[r2SCAN+rVV10//rev-vdW-DF2] CH2OH(a) → CHOH(a) + H(a) on the Ir(100) facet (remark: not checked against measurements): surface reaction energy ΔE, each adsorbate in its own cell = -0.64 eV
[HSE06-D3(BJ)//r2SCAN+rVV10] β-Si3N4(0001) terminated with 6.0 NH2 and 6.0 NH groups per nm², reaction N-SiCl3* + NH2 → N-SiCl2(NH2)* + Cl (ligand's substitution by a radical; following N-H* + SiCl4 → N-SiCl3* + HCl; the grafted Si is bonded to one NH of the surface), A = 1.50 nm² per surface cell (remark: not checked against measurements): energy of reaction between isolated reactants and isolated products = 0.08 eV, reaction energy at the most stable site found, from separated reactants to separated products = 0.02 eV
[rev-vdW-DF2 on r2SCAN+rVV10 geometries] borophosphosilicate glass (BPSG) with 3 B and 2 P atoms per 14 Si atoms (Si28B6P4O75 cell), reaction P=O + HCl → P(Cl)-OH of one molecule with one P=O bond, single site picked for low TS energy, d(P=O) = 1.45 Å, attacked P coordination 4 O, double-bond O coordination 1 P (remark: the same calculation in r2SCAN+rVV10 missed its lab check on reaction energies; the glass is a bond-switching model): energy of reaction from the separated gas molecule and glass, negative when energetically favored = 0.33 eV
[HSE06-D3(BJ)//r2SCAN+rVV10] Si0.5Ge0.5(100)-2×1 with one F saturating the dangling bond of each dimer atom, etch step (*Si)GeF3 + HF(g) → *SiH + GeF4(g) (HF breaking the last Ge-Si back bond; once the site has reacted with 2 F2), at the Ge that starts bonded to F at 1.70, F at 1.76, F at 1.76, F at 2.27 and Si at 2.37 Å, whose 2.37 Å bond breaks, 1.22 nm² cell (remark: not checked against measurements; may include the relief of strain in an etched pit; one random arrangement of the alloy; other bonds change too): E(separated products) − E(separated reactants) = 0.19 eV, energy of the adsorbed products relative to the separated reactants = -0.26 eV, desorption energy of the gas-phase product = 0.44 eV
[r2SCAN+rVV10//rev-vdW-DF2] the reaction tmm* → CH2C(CH)CH2* + H* on Hf/N-terminated HfN(100), tmm: trimethylenemethane (remark: not checked against measurements): surface reaction energy ΔE, each adsorbate in its own cell = 0.62 eV
[PBE0-D3(BJ) on r2SCAN+rVV10 geometries] vitreous Nb2O5, reaction Nb-O + HBr → Nb-Br + H-O of one molecule with one Nb-O bond, single typical site: bond length 2.01 Å, Nb under attack with 5 O neighbors, departing O with 2 Nb neighbors and a bond angle of 141° (remark: the same calculation in r2SCAN+rVV10 missed its lab check on reaction energies; a learned potential made the glass; other bonds change too; the search is unsure in glasses with a metal; the molecule splits at another bond first; the attacked bond doesn't fully break): energy of reaction from the separated gas molecule and glass, negative when energetically favored = 0.00 eV
[rev-vdW-DF2] the reaction CH2* → CH* + H* on Sc/Si-terminated ScSi(010) (axes c < a < b) (remark: not checked against measurements): surface reaction energy ΔE, each adsorbate in its own cell = -0.17 eV
[r2SCAN+rVV10//rev-vdW-DF2] reaction Ti(HN(CH3)2)(N(CH3)2)2CpN* → Ti(N(CH3)2)2CpN* + HN(CH3)2* on N/Ti-terminated TiN(100) (remark: this method puts whole depositions too far uphill): surface reaction energy ΔE, each adsorbate in its own cell = -1.37 eV
[PBE0-D3(BJ) on r2SCAN+rVV10 geometries] vitreous TiO2, reaction Ti-O + HBr → Ti-Br + H-O of one molecule with one Ti-O bond, single typical site: bond length 1.74 Å, Ti under attack with 6 O neighbors, departing O with 2 Ti neighbors and a bond angle of 165° (remark: the same calculation in r2SCAN+rVV10 missed its lab check on reaction energies; a learned potential made the glass; other bonds change too; the search is unsure in glasses with a metal; the molecule splits at another bond first; the attacked bond doesn't fully break): energy of reaction from the separated gas molecule and glass, negative when energetically favored = 1.44 eV
[optB88-vdW//rev-vdW-DF2] reaction ZrCp2Cl* → ZrCpCl* + (Cp)* on Al-terminated D023-ZrAl3(110) (remark: this method puts whole depositions too far uphill): surface reaction energy ΔE, each adsorbate in its own cell = -0.16 eV
[RPBE//rev-vdW-DF2] reaction Ti(CH3)2Cp2* + H* → Ti(CH3)2(Cp)* + CpH* on Si/Ti-terminated Ti5Si3(0001) (remark: this method puts whole depositions too far uphill; the program warned about an electronic state): surface reaction energy ΔE, each adsorbate in its own cell = -0.08 eV
[optB88-vdW//rev-vdW-DF2] reaction Al(CH3CH(CH2)CH3)2(iPr-amd)* → Al(CH3CH(CH2)CH3)2* + iPr-amd* on Al-terminated Ni2Al3(10-11), iPr-amd: N,N'-diisopropylacetamidinate (remark: this method puts whole depositions too far uphill): surface reaction energy ΔE, each adsorbate in its own cell = -0.60 eV
[RPBE//rev-vdW-DF2] SiH2I2* → SiH2I* + I* step on Ni-terminated δ-Ni2Si(100), indexed with b < a < c, at an Cl precoverage of 5.7 nm⁻², in-plane cell area 1.05 nm² (remark: not checked against measurements; an adsorbed state may be short-lived; it may split as it lands): surface reaction energy ΔE, each adsorbate in its own cell = -0.95 eV
[RPBE//r2SCAN+rVV10] clean Pt(111), reaction N2H4 → NH2* + NH2* (dissociative adsorption), A = 1.07 nm² per surface cell (remark: not checked against measurements; a structure isn't fully relaxed; its electronic state is in doubt): energy of reaction, from isolated reactants to product = -0.24 eV
[r2SCAN+rVV10//rev-vdW-DF2] reaction CoCp(CO)2* + O* → Co(CO)2* + cyclo[CH(O)CHCHCHCH]* on Co(0001) (remark: this method puts whole depositions too far uphill; its magnetic state may differ from rev-vdW-DF2's): surface reaction energy ΔE, each adsorbate in its own cell = 0.81 eV
[RPBE//rev-vdW-DF2] surface reaction CH3C(CH3)O(ads) + O(ads) → CH3C(CH2)O(ads) + OH(ads) on W(110) (remark: not checked against measurements): surface reaction energy ΔE, each adsorbate in its own cell = 0.64 eV